First-principles data

1. B20 NiSi [P213], neutral C interstitial, 32-atom cell, Si-rich: DFT-r2SCAN (remark: doubtful: it includes the strain energy of another functional's geometry) defect formation energy 3.40 eV